Computed values

Compound & Theory & Remark & Result \\
\hline
Al$_{3}$Sc(111)/AlF$_{3}$(01$\bar{1}$2) (rhombohedral trifluoride type) & r²SCAN+rVV10 with HSE06 band edges & - & electron Schottky barrier 2.33 eV \\
cubic KCl (100) covered by tetragonal K₂PtCl₄ (001) & r²SCAN+rVV10 with HSE06 band edges & - & VBM of K$_{2}$PtCl$_{4}$ relative to KCl 1.61 eV; CBM of K$_{2}$PtCl$_{4}$ relative to KCl -1.91 eV \\
trirutile Bi$_{2}$MgO$_{6}$(110) with a cubic NaCl(110) overlayer & r²SCAN+rVV10 with HSE06 band edges & - & VBM of NaCl relative to Bi$_{2}$MgO$_{6}$ -0.156 eV; CBM of NaCl relative to Bi$_{2}$MgO$_{6}$ 5.46 eV \\
Ru$_{3}$Ag/a-ZrO$_{2}$ & r2SCAN & a learned potential made the glass; this method failed a lab check: effective work function on HfO₂ & Φ$_{m}$,eff 4.19 eV \\
I4/m CsAgO(110) on P63/mmc MoTe2(0001) & r²SCAN+rVV10 & - & interfacial work of separation 0.312 J/m2; shortest nearest-neighbour distance across the interface 3.82 Å; interface dipole -1.18 eV \\
hexagonal Sm(0001)/tetragonal Cr$_{5}$B$_{3}$(101) interface & r²SCAN+rVV10 & - & interfacial work of separation 3.79 J/m2; shortest nearest-neighbour distance across the interface 2.47 Å; contact potential difference Φ(Sm) − Φ(Cr$_{5}$B$_{3}$) -1.50 eV \\
tetragonal K₂PtCl₄ (111)/PbFCl-type CaHBr (001) junction & r²SCAN+rVV10 with HSE06 band edges & - & VBM of K$_{2}$PtCl$_{4}$ relative to CaHBr 0.767 eV; CBM of K$_{2}$PtCl$_{4}$ relative to CaHBr -1.32 eV \\
InOCl/PbI$_{2}$ heterobilayer & r²SCAN+rVV10 with HSE06 band edges & - & CBM of InOCl relative to PbI$_{2}$ -0.222 eV \\
orthorhombic InPO$_{4}$(010) with a rhombohedral KErTe$_{2}$(10$\bar{1}$1) overlayer & r²SCAN+rVV10 with HSE06 band edges & 4f levels left out & VBM of KErTe$_{2}$ relative to InPO$_{4}$ 3.56 eV; CBM of KErTe$_{2}$ relative to InPO$_{4}$ 0.675 eV \\
amorphous SiO2/HfO2 with an oxide layer of 50% P and 50% Y & r2SCAN & a learned potential made the glass & ΔV$_{T}$ -0.352 V; added stack thickness Δt 3.24 Å; relative energy per cation (crystalline oxide = 0) -0.652 eV \\
In$_{0.6875}$Ga$_{0.3125}$As$_{0.1875}$P$_{0.8125}$/In$_{0.4375}$Al$_{0.5625}$As heterostructure, pseudomorphic on InP(001) & HSE06 + SOC & - & CBM of In$_{0.4375}$Al$_{0.5625}$As relative to In$_{0.6875}$Ga$_{0.3125}$As$_{0.1875}$P$_{0.8125}$ 0.326 eV; VBM of In$_{0.6875}$Ga$_{0.3125}$As$_{0.1875}$P$_{0.8125}$ relative to In$_{0.4375}$Al$_{0.5625}$As 0.0183 eV; calculated band gap of In$_{0.6875}$Ga$_{0.3125}$As$_{0.1875}$P$_{0.8125}$ 1.18 eV; calculated band gap of In$_{0.4375}$Al$_{0.5625}$As 1.53 eV \\
cubic LiCl(100)/tetragonal SnO$_{2}$(100) interface & r²SCAN+rVV10 & - & interfacial work of separation 0.459 J/m2; shortest nearest-neighbour distance across the interface 1.84 Å; interface dipole -0.895 eV \\
P-43m Cu3VSe4(110) on P42/mnm SnO2(100) & r²SCAN+rVV10 & - & interfacial work of separation 0.769 J/m2; shortest nearest-neighbour distance across the interface 1.90 Å; interface dipole -1.42 eV \\
tetragonal ZrO$_{2}$(001)/NaCl-type LuN(100) interface & r²SCAN+rVV10 & - & interfacial work of separation 1.55 J/m2; shortest nearest-neighbour distance across the interface 2.15 Å; interface dipole 1.01 eV \\
tetragonal W$_{2}$B(101)/stannite Cu$_{2}$CdGeTe$_{4}$(110) interface & r²SCAN+rVV10 & - & shortest nearest-neighbour distance across the interface 2.08 Å; interface dipole -0.475 eV \\
hexagonal CdSe(0001)B/rhombohedral NiTiO$_{3}$(0001) interface, coincidence cell 2 & r²SCAN+rVV10 & - & interfacial work of separation 0.980 J/m2; shortest nearest-neighbour distance across the interface 2.29 Å; interface dipole -0.281 eV \\
zircon-type HfSiO$_{4}$(100) with a NaTl-type LiGa(110) overlayer & r²SCAN+rVV10 with HSE06 band edges & this method failed a lab check: a barrier's change between two metals on one substrate & electron Schottky barrier 2.13 eV; hole Schottky barrier 5.16 eV \\
trigonal BaMg$_{2}$Bi$_{2}$(10$\bar{1}$1)/orthorhombic AgCu$_{2}$PS$_{4}$(010) interface & r²SCAN+rVV10 & - & interfacial work of separation 0.466 J/m2; shortest nearest-neighbour distance across the interface 2.58 Å; interface dipole -0.507 eV \\
Pm-3m VIr3(100) on Amm2 BaTiO3(010) & r²SCAN+rVV10 & - & shortest nearest-neighbour distance across the interface 1.77 Å; interface dipole 1.55 eV \\
antiperovskite Ti$_{3}$InN(100)/tetragonal Ta$_{4}$N$_{5}$(001) interface & r²SCAN+rVV10 & - & interfacial work of separation 4.52 J/m2; shortest nearest-neighbour distance across the interface 1.99 Å; contact potential difference Φ(Ti$_{3}$InN) − Φ(Ta$_{4}$N$_{5}$) 0.921 eV \\
amorphous SiO$_{2}$/HfO$_{2}$ stack with an oxide layer whose cations are 75% sodium and 25% aluminum & r2SCAN & a learned potential made the glass & ΔV$_{T}$ -1.24 V; added stack thickness Δt 1.65 Å; relative energy per cation (crystalline oxide = 0) -0.960 eV \\
Cu alloyed with As (T = 850 K) & r2SCAN & - & grain boundary segregation free energy -0.585 eV; E$_{seg}$ at the most stable site -0.862 eV; volume misfit of the solute atom 5.12 Å^3 \\
Au(111)/CaWO$_{4}$(112) (scheelite type) & r²SCAN+rVV10 with HSE06 band edges & - & electron Schottky barrier 2.12 eV \\
R3c LiTaO3(11-20) on R3c BiAlO3(11-20) & r²SCAN+rVV10 & - & shortest nearest-neighbour distance across the interface 1.87 Å \\